Computed values

the reaction NiO(dmap)* → Ni(dmap)* + O* on Ni(111) (dmap: 1-dimethylamino-2-propoxide) was studied in optB88-vdW//rev-vdW-DF2 (remark: the same calculation in rev-vdW-DF2 missed its lab check), where its Ea from the adsorbed reactant equals 0.30 eV.

Within optB88-vdW//rev-vdW-DF2, CH3C(CH2)CH3 on Rh(111) (remark: the same calculation in rev-vdW-DF2 missed its lab check) is found to have a ΔE_ads (negative for stable adsorption) of -1.22 eV and a formation energy relative to CH4(g) and H2(g) of 2.05 eV.

A Cl atom (bonded to Al; one of 3 alike) of intact adsorbed AlCl3 on (2×1)-reconstructed Si(100) surface with one Si–NH2 and one Si–H per dimer, all Si–NH2 on the same side of the row (coverage 0.85 × 10¹⁴ cm⁻²) was studied in HSE06 ΔSCF on r²SCAN+rVV10 geometries (remark: its lab check passed, but had no case like this), where its Cl 2p3/2 core-electron binding energy (CEBE) from the adsorbate-free substrate's vacuum level on a scale anchored to one measured line equals 203.36 eV.

AlFI2(ads) on IrAl(110) with Al/Ir termination was studied in detailed balance with unit sticking on RPBE//rev-vdW-DF2 (remark: the same calculation in rev-vdW-DF2 missed its lab check on binding energies; some starts fell apart, so it may be short-lived), where its log10 of the desorption rate constant in s⁻¹ at 200 °C equals -3.3, its log10 of the desorption rate constant in s⁻¹ at 300 °C equals 0.3 and its log10 of the desorption rate constant in s⁻¹ at 400 °C equals 2.7.

the gas-phase dissociative electron attachment e⁻ + Mo(EtCp)2 → Mo(EtCp)⁻ + EtCp was studied in ωB97M-V//ωB97X-D3(BJ) (remark: not checked against measurements), where its minimum energy thermochemically required for the reaction at 0 K equals 4.59 eV.

The reaction O-H* + Ge2H6 → O-GeH3* + GeH4 on amorphous Si2N2O substrate exposing 1.7 NH2, 3.4 OH and 3.4 NH sites per square nanometer (1.18 nm² periodic slab, gas held at 10 Pa) was studied in transition-state theory on r²SCAN+rVV10 (remark: this method missed its lab check on sticking probabilities; a lower path may exist; its edge-sharing tetrahedra may be unusually reactive; one patch of a glass that a learned potential made; the saddle may be that of another motion; the slab has a lower form; with estimated vibrations), where its log10 of the net rate per site in s⁻¹ at 150 °C, ignoring competing reactions equals -16.2, its log10 of the net rate per site in s⁻¹ at 250 °C, ignoring competing reactions equals -13.1, its log10 of the net rate per site in s⁻¹ at 350 °C, ignoring competing reactions equals -11.1 and its log10 of the net rate per site in s⁻¹ at 450 °C, ignoring competing reactions equals -9.5.

Within r²SCAN, an In atom (bonded to 6 O; to 5 O without the defect; 2.71 Å from the defect) at interstitial H (charge -1; as a hydroxyl; nearest metals Zn at 2.6 Å, In at 2.7 Å, In at 2.7 Å, In at 2.8 Å and Zn at 3.0 Å) in amorphous phase of In-Ga-Zn-O with 2:1:2 cation stoichiometry (remark: such values missed their lab check, which had only other elements; a learned potential made the glass; metals trap two of the electrons, and in HSE06 such forms are almost never as stable as charge +1; includes a lasting rearrangement of the glass) is found to have a ¹¹⁵In quadrupolar coupling constant C_Q of -140 MHz and an asymmetry parameter η of the electric field gradient tensor of 0.32.

The reaction [C2H5O]* + Ru(tmm)(CO)3 → [C2H5O]Ru(tmm)(CO)2* + CO (Ru(tmm)(CO)3 = tricarbonyl(trimethylenemethane)ruthenium) at a full inhibitor layer of ethanol (bound by EtOH → C2H5O* + ½ H2; 6.7 per nm²), less one molecule per cell, on TiN(100) (clean surface) (1.78 nm² supercell) was studied in r²SCAN+rVV10 (remark: not checked against measurements; from a constrained structure, not a true saddle), where its saddle-point energy relative to the isolated reactants equals 3.15 eV and its activation barrier from the adsorbed state equals 3.74 eV.

Within rev-vdW-DF2, the reaction Zn(N(CH3)2)(C2H5)* → Zn(N(CH3)2)* + C2H5* on W(110) is found to have a transition-state Zn–C bond length for the bond being broken of 2.67 Å, an imaginary frequency of the transition state (magnitude, rigid slab) of 182 1/cm, a net Bader charge on the adsorbate in the activated complex of -0.71 e and a zero-point energy contribution to the forward activation barrier of -0.05 eV.

Within ωB97M-V//ωB97X-D3(BJ), F atom loss from gas-phase AsFCl2⁻ to give AsCl2⁻ (remark: not checked against measurements; a ground state's spin is unsure) is found to have a ΔE_diss(0 K) of 4.36 eV.

Within HSE06, an As_Ga center in α-GaN (μ_tot(q = +2) = 0 μB, μ_tot(q = +1) = 1 μB) (remark: one charge is never the lowest (negative U); from an extrapolated curve; such barriers missed their lab check, and real ones can be far lower) is found to have a classical barrier to electron trapping by the defect in charge state +2, from configuration-coordinate curves of 0.15 eV, an Eb (Marcus), electron capture, q = +2 of 0.19 eV and a Marcus-theory energy barrier to hole capture, initial charge +1 of 0.76 eV.

Within CCSD(T)//PBE0-D3(BJ), the gas-phase reaction Sn(OEt)4 + H2O → Sn(OH)(OEt)3 + EtOH (remark: not checked against measurements; the saddle lies below the separated products; the reactants first form a complex; the barrier from the reactants' complex may be much higher) is found to have a HTS − ΣH(separated reactants) at 298 K, one step of -8.8 kJ/mol.

Within HSE06 ΔSCF on r²SCAN+rVV10 geometries, an F atom (in F5Mo; bonded to Mo; one of 3 alike) of reacted MoF6 (split into F5MoO (with O from the slab, on Ti) and F (on Ti)) on hydroxylated anatase TiO2(001) slab with 4.7 terminally bound OH per nm² of surface (coverage 0.78 × 10¹⁴ cm⁻²) (remark: its lab check passed, but had no case like this; the real surface's full reconstruction is left out; other products may be lower; less sure, as electrons probably drifted into a level that the hole pulls down) is found to have a F 1s core-electron binding energy (CEBE) from the adsorbate-free substrate's vacuum level on a scale anchored to one measured line of 691.57 eV.

H-covered diamond(100) at 11.9 H atoms/nm², starting from the clean (2×1) symmetric-dimer surface (1.01 nm² surface cell) was studied in r²SCAN+rVV10 (remark: r2SCAN+rVV10's magnetism here may be an artefact; this method missed its lab check on level shifts), where its vacuum level shift relative to the unmodified surface, referenced to the electrostatic potential deep in the slab equals -2.03 eV.

A C_O center in rutile SnO2 (charge -1, spin 1/2, about C2v symmetry, nucleus: Sn with 6 O at 2.03 to 2.07 Å, 4.85 Å from the atom with the most spin, mean of 4 alike) was studied in HSE06, where its Voronoi spin population of the atom equals 0.001 electrons and its atomic p spin population ρp (PAW sphere) equals 0.001 electrons.

Within r²SCAN-D4//ωB97X-D3(BJ), dissociative electron attachment to gas-phase VBr4 yielding Br⁻ and VBr3 (remark: not checked against measurements) is found to have a minimum energy thermochemically required for the reaction at 0 K of -0.45 eV.